Compound & Case & Functional & Remark & Result \\
\hline
amorphous fluorinated silicon oxide (SiOF) with 7 at.% fluorine (simulation cell Si₃₆F₈O₆₈) & reaction Si-F + NH3 → Si-NH2 + HF of one molecule with one Si-F bond, at one 1.58 Å bond picked as typical, with the attacked Si bonded to F at 1.58, O at 1.61, O at 1.61 and O at 1.61 Å, and the leaving F to 1 Si & r2SCAN+rVV10 & barely checked against measurements; the glass is a bond-switching model; probably about 0.2 eV too low, to judge by coupled cluster on molecules & E(TS) − E(free molecule) − E(empty glass) 0.78 eV; activation energy relative to the molecule's lowest-energy state next to the bond 1.33 eV \\
Sr-doped, O-deficient tetragonal Hf₀.₅Zr₀.₅O₂ (P42/nmc) with Sr on 3.12% of cation sites and compensating vacancies on 1.56% of O sites & stress-free, one quasi-random Zr16Hf15SrO63 cell & r2SCAN+rVV10 & the tetragonal cell is distorted, and is tetragonal only on average & volume per cation 33.70 Å3 \\
CH₃CH₂CH₂(a) → CH₃CH₂CH(a) + H(a) on the Al-terminated (100) face of RuAl & - & harmonic transition-state theory on rev-vdW-DF2 & this method missed its lab check on barriers & log10 kf(200 °C) in s⁻¹ -5.0; log10 kf(300 °C) in s⁻¹ -1.9; log10 kf(400 °C) in s⁻¹ 0.3; log₁₀(k_−1/s⁻¹), reverse step, per site with θ = 1 for each reacting adsorbate, T = 300 °C 4.4 \\
adsorption structure of HF on bare, non-hydroxylated α-MoO₃(010) & coverage 0.77 per nm², intact & r2SCAN+rVV10 & - & net Bader charge of the adsorbate -0.01 e; change in vacuum level on adsorption -0.03 eV \\
SiO2 on Si(001) (model 3) & Si dangling bond (backed by three Si, a centre of the Pb family) with P in place of the Si near the interface, 0.9 Å into the Si from interface 1 & HSE06 & one site in one model; not checked against measurements & passivation reaction energy (negative if exothermic) exchanging atoms with black P and Si (Fermi level at mid-gap of Si) -1.66 eV \\
second transition state in the aqueous oxidation of the Si-Si bond of SiF3-SiH3 (a cluster model of silicon) by H2O2 & 3 further explicit waters, etchant at 1 mol/L, multistep oxidation; at this point: H transfer & B3LYP-D4/C-PCM & - & Si–Si(leaving group) distance 2.347 Å; absolute value of the imaginary frequency 421 cm⁻¹ \\
gas-phase proton-transfer reaction SiH₂Cl₂ + HI → SiHCl₂I + H₂ & - & transition-state theory with Eckart tunneling on PW6B95-D3(BJ)//ωB97X-D3(BJ) & the same calculation in ωB97M-V missed its lab check on rates & base-10 logarithm of the limiting high-pressure rate constant k∞ in cm³ molecule⁻¹ s⁻¹ at 100 °C -33.9; base-10 logarithm of the limiting high-pressure rate constant k∞ in cm³ molecule⁻¹ s⁻¹ at 200 °C -29.4; base-10 logarithm of the limiting high-pressure rate constant k∞ in cm³ molecule⁻¹ s⁻¹ at 300 °C -26.5; base-10 logarithm of the limiting high-pressure rate constant k∞ in cm³ molecule⁻¹ s⁻¹ at 400 °C -24.4 \\
otherwise H-covered Si(001)-2×1 & reaction SiCl2(g) → SiCl2* (addition to dangling bonds; the Si atom bridges the two sites) at the two atoms of one dimer (bare Si and bare Si), 2.36 nm² cell & RPBE//r2SCAN+rVV10 & not checked against measurements; one of the step's bonds has already formed & E_ads of the unreacted molecule (negative = bound) -1.31 eV \\